DFT results

BaZnSi2N4 (space group I-4) | PET-MAD-S 1.6 (machine-learned potential) | volume 13 Å³ per atom
NbRuCu (space group No. 194), using the NbRuIr cell parameters | r2SCAN | density of states within about 0.2 eV of the Fermi level 0.799 states/eV per atom | Drude plasma energy (mean over directions) 3.323 eV | Drude plasma energy (in the basal plane) 3.217 eV | Drude plasma energy (along c) 3.526 eV | resistivity times mean free path, ρλ (mean over directions) 14.65 10⁻¹⁶ Ω m² | resistivity times mean free path, ρλ (in the basal plane) 16.20 10⁻¹⁶ Ω m²
Rb₃CuI₂ (space group No. 71), +1% (001) biaxial strain | HSE06 | lowest optical phonon at the zone centre (negative if imaginary) 36.81 cm⁻¹
InAl₃As₂Sb₂ (space group No. 160), -1.5% (0001) biaxial strain | DD-r²SCANH | computed band gap 1.3 eV
InGa₆As₅Sb₂ (space group No. 44) | TM (remark: doubtful: the gap is so narrow that the bands may be crossed or inverted) | computed smallest direct gap 0.030 eV
Sc₂Ni₄BCSi₂ (space group No. 38) | vdW-DF3-opt2 | density of states within about 0.2 eV of the Fermi level 0.685 states/eV per atom
Ti₃O₄ (space group No. 139) | HISS | computed band gap 0.0 eV
SnGe2SiS8 (space group P-4) | r2SCAN (remark: doubtful) | hole mass (harmonic mean over directions) 1.516 m_e